Simulation summary

r²SCAN+SOC run on Ti6CuGa2 (P-62m), substitutional hafnium impurity at the titanium site (Hf(Ti)) (12-fold site), 1 of 18 replaced (remark: doubtful: it includes the strain energy of another functional's geometry) finished: substitution energy E_sub = 0.14 eV
GGA-PBEsol run on Sc3RhAl3Si2 (P-62m), substitutional cadmium impurity at the aluminum site (Cd(Al)), 1 of 9 replaced finished: substitution energy E_sub = 0.84 eV
r²SCAN+SOC run on Pt2Cu4Al9 (R3), substitutional lead impurity at the platinum site (Pb(Pt)) (site 2 of 2), 1 of 4 replaced finished: substitution energy E_sub = 5.79 eV
LAK run on pyrite-type MgO2, substitutional phosphorus impurity at the magnesium site (P(Mg)), 1 of 8 replaced (remark: doubtful: it includes the strain energy of another functional's geometry) finished: substitution energy E_sub = 5.69 eV
r²SCAN run on Nb3Ga2C (P4132), substitutional vanadium impurity at the niobium site, 1 of 12 replaced finished: substitution energy E_sub = 0.31 eV
GGA-PBEsol run on Ca3La3Sn4 (Amm2), substitutional yttrium impurity at the lanthanum site (Y(La)) (site 1 of 2), 1 of 9 replaced finished: substitution energy E_sub = 0.18 eV
GGA-PBEsol run on CaF2 (Fm-3m), substitutional ruthenium impurity at the calcium site (Ru(Ca)), 1 of 8 replaced (remark: doubtful: the cell's symmetry or starting geometry may have kept it from a lower structure) finished: substitution energy E_sub = 10.14 eV
r²SCAN run on Sc2GaAl3N6 (P4mm), Co substituting for Al (site 3 of 3), 1 in 12 finished: substitution energy E_sub = 3.26 eV
r²SCAN run on D022 NbAl3 (I4/mmm), substitutional beryllium impurity at the aluminum site (Be(Al)) (site 2 of 2), 1 of 27 replaced finished: substitution energy E_sub = 0.86 eV
r²SCAN+rVV10 run on La2Se3 (P21/m), substitutional tellurium impurity at the selenium site (Te(Se)) (4-fold site), 1 of 24 replaced finished: substitution energy E_sub = 0.96 eV
GGA-PBEsol run on Au4In3Sb (Pmm2), substitutional silver impurity at the gold site (Ag(Au)) (next to 2 Au, 3 In and 4 Sb), 1 of 16 replaced finished: substitution energy E_sub = 0.32 eV
MACE-MPA-0 (machine-learned potential) run on wolframite-type ScTaO4, substitutional gallium impurity at the tantalum site (Ga(Ta)), 1 of 4 replaced finished: substitution energy E_sub = 8.23 eV
r²SCAN run on MgSiO3 post-perovskite, substitutional palladium impurity at the magnesium site (Pd(Mg)), 1 of 12 replaced finished: substitution energy E_sub = 6.98 eV
revTPSS run on Ti2Ir6B (Fm-3m), Nb substituting for Ti, 1 in 8 (remark: doubtful: it includes the strain energy of another functional's geometry) finished: substitution energy E_sub = 0.92 eV
HSE run on CaAg2In5 (Immm), substitutional zinc impurity at the silver site (Zn(Ag)), 1 of 6 replaced finished: substitution energy E_sub = 0.22 eV
r²SCAN+D3(BJ) run on In4Ga3AlN8 (Cmm2), Pb substituting for In (site 3 of 3), 1 in 8 (remark: doubtful: it includes the strain energy of another functional's geometry) finished: substitution energy E_sub = 2.45 eV
GGA-PBEsol run on Ca4MgAg (P4/mmm), substitutional gold impurity at the silver site (Au(Ag)), 1 of 4 replaced finished: substitution energy E_sub = -1.00 eV
GGA-PBEsol run on ZrAu2Al (Fm-3m), Hf substituting for Zr, 1 in 8 finished: substitution energy E_sub = 0.17 eV
PET-OMat-S (machine-learned potential) run on CoSi (P21/c), substitutional iridium impurity at the cobalt site (Ir(Co)), 1 of 16 replaced finished: substitution energy E_sub = 0.13 eV
GGA-PBEsol run on In2Si2O7 (Fd-3m), substitutional iron impurity at the indium site (Fe(In)), 1 of 8 replaced finished: substitution energy E_sub = 1.42 eV
r²SCAN run on Ti2Ta2C3 (P-1), substitutional tin impurity at the tantalum site (Sn(Ta)), 1 of 8 replaced finished: substitution energy E_sub = 5.22 eV
r²SCAN run on Ta2O5 (Cmmm), substitutional gold impurity at the tantalum site (Au(Ta)), 1 of 8 replaced finished: substitution energy E_sub = 13.13 eV
rev-vdW-DF2 run on Cd2HgSeTe2 (P3m1), substitutional chlorine impurity at the selenium site (Cl(Se)) (site 1 of 2), 1 of 6 replaced (remark: doubtful: it includes the strain energy of another functional's geometry) finished: substitution energy E_sub = -0.05 eV
r²SCAN+rVV10 run on NbCrP (P31m), substitutional arsenic impurity at the phosphorus site (As(P)) (next to 6 Cr and 3 Nb), 1 of 9 replaced finished: substitution energy E_sub = 1.17 eV
r²SCAN run on Pt3B2 (R-3c), substitutional gallium impurity at the boron site (Ga(B)), 1 of 16 replaced finished: substitution energy E_sub = 0.14 eV
GGA-PBEsol run on SnSi6C2Ge5 (P1), substitutional arsenic impurity at the germanium site (As(Ge)) (site 1 of 5), 1 of 10 replaced finished: substitution energy E_sub = 0.27 eV
GGA-PBEsol run on La6SnBi (P4/mmm), In substituting for Sn, 1 in 4 finished: substitution energy E_sub = 0.86 eV
PET-OMat-S (machine-learned potential) run on WSn3S5Se3 (Cm), P substituting for S (site 1 of 3), 1 in 10 finished: substitution energy E_sub = 1.39 eV
GGA-PBEsol run on ordered CuIn1.5Ga0.5 (P-4m2), substitutional tin impurity at the indium site (Sn(In)) (site 2 of 3), 1 of 12 replaced finished: substitution energy E_sub = -0.07 eV
HSE run on TiS3 (P21/m), In substituting for S (site 1 of 3), 1 in 24 (remark: doubtful: it includes the strain energy of another functional's geometry) finished: substitution energy E_sub = 0.89 eV
GGA-PBEsol run on SrZn2 (P63/mmc), substitutional cadmium impurity at the zinc site (Cd(Zn)) (6-fold site), 1 of 24 replaced finished: substitution energy E_sub = -0.09 eV
SOGGA run on famatinite Cu3SbS4, substitutional gallium impurity at the copper site (Ga(Cu)) (site 2 of 2), 1 of 12 replaced (remark: doubtful: it includes the strain energy of another functional's geometry) finished: substitution energy E_sub = -0.28 eV